Formula  Space group  Method  Enthalpy of formation [eV atom⁻¹]
trigonal BaMn3S4  P3_121, trigonal  HSE06  -1.48
monoclinic Ru2WO6  C2/m, monoclinic  r2SCAN  -1.55